{"formula": "InGaZnO4 in the amorphous phase", "case": "O atom (bonded to 1 In, 1 Ga and 2 Zn; to 2 In, 1 Ga and 1 Zn without the defect; 2.98 Å from the defect) at interstitial H (charge -1; as H on metal; nearest metals Zn at 1.6 Å, In at 2.0 Å, Zn at 2.5 Å, Zn at 2.5 Å and Ga at 3.0 Å)", "xc": "HSE06 on r2SCAN geometries", "remark": "such values missed their lab check; a learned potential made the glass; usually not the lowest form at this charge", "¹⁷O C_Q [MHz]": -2.43}